Simulation summary

Al2LaLuO6 (P4/mmm) | RPBE | volume 10.8 Å³/atom
tausonite (O3SrTi), +1.6% [110] uniaxial strain, lateral dimensions fixed | GW (G0W0@PBE) | calculated smallest direct gap 3.566 eV; vs expt.: unstrained O3SrTi (cubic perovskite, Pm-3m): smallest direct gap 3.75 eV
ordered Zr0.5Ti0.5O2 (Cmmm), ε_biax = -2% in the (001) plane | DFT-PBE | lattice constant a 6.574 Å | lattice constant b 6.644 Å | lattice constant c 3.178 Å | density 4.860 g/cm³ | mean distance to the nearest neighbour 1.987 Å | shortest distance from Ti to its first shell of neighbours 1.938 Å; vs expt.: unstrained Zr0.5Ti0.5O2 (orthorhombic, Pbcn): density 5.15 g/cm³ (theoretical density from unit cell)
TiMoC (P3m1) | WC | density of states within about 0.2 eV of the Fermi level 0.623 states/eV per atom | mean Fermi velocity 2.016 10⁵ m/s
Mn2O7SiTe (Cm) | DFT-PBEsol | mean distance from the Te site to its 5 nearest neighbours 2.122 Å
Ga3GeNi8Re4 (R-3m) | DFT-PBE | energy of formation 0.15 eV/atom
ordered W0.5Mo0.5Al5 (P312), sheared by +4.5% between the [11-20] and [1-100] axes | DFT-PBEsol | density of states within about 0.4 eV of the Fermi level 0.198 states/eV per atom | shear stress 4.117 GPa
Mn2CoNi (Pmmm), -1.2% biaxial strain in the (010) plane | DFT-PBE | net moment 0.00 μB/atom
InGa5N6 (P3m1) | SCAN | calculated band gap 1.09 eV
β-Ge2Mo, +1% biaxial strain in (001), no Poisson relaxation | DFT-PBE | lowest optical phonon at the zone centre (negative if imaginary) 174.8 cm⁻¹
InO3W (Pm-3m), starting from the R-3c structure | PET-OMat-S (machine-learned potential) | energy relative to the Pm-3m structure -0.63 meV/atom
BrY (P-3m1) | DFT (r2SCAN) | calculated band gap 0.00 eV
C5Ti4W (R-3m), ε_biax = +1.6% in the (0001) plane | DFT-PBE | volume 10.5 Å³/atom
Cl6Mg2Zn (C2/m), ε_biax = +1% in the (100) plane | HSE06@PBE | calculated smallest direct gap 6.162 eV
Co8IrRh (P3m1), ε_biax = +0.75% in the (0001) plane | DFT-PBE | strain normal to the (0001) plane -0.438 %
GaMgO4Sc (R3m) | DFT-PBEsol | calculated band gap 3.22 eV